| Crystal | Symmetry | Case | Method | Result |
|---|---|---|---|---|
| samarium(III) nitride | Fm-3m | (100) surface plane | r2SCAN | E_surf 0.97 J/m2 |
| ZnFeCrO4 | Imma | - | r2SCAN+U | maximum on-site magnetic moment 4.00 Bohr magnetons; magnetisation μ_0M 0.32 T; energy gain of the FM state over the most stable alternative spin configuration -39 meV per magnetic atom |